| crystal | space group | functional | ΔE<sub>mix</sub> vs. F-43m ZnTe and F-43m MgTe [meV per atom] |
|---|---|---|---|
| MgZnTe<sub>2</sub> | P-4m2, no. 115 | SevenNet-l3i5 (machine-learned potential) | 9.408 |
| Mg<sub>3</sub>ZnTe<sub>4</sub> | P-43m, no. 215 | SevenNet-l3i5 (machine-learned potential) | 6.854 |